* RhZr2 [#63]: r2SCAN L* 82, CIELAB red-green coordinate a* 0.00, CIELAB yellow-blue coordinate b* 9, C* value in CIELAB color space 9
* ZrTaNb2 [P4/mmm]: r2SCAN L* 77, CIELAB red-green coordinate a* 8, CIELAB yellow-blue coordinate b* 3, C* value in CIELAB color space 9
* Au2RhSc [#123]: r2SCAN L* 83, CIELAB red-green coordinate a* 1, CIELAB yellow-blue coordinate b* -1, C* value in CIELAB color space 2
* Ba2IrNZn [#123]: r2SCAN+rVV10 L* 75, CIELAB red-green coordinate a* -1, CIELAB yellow-blue coordinate b* 2, C* value in CIELAB color space 2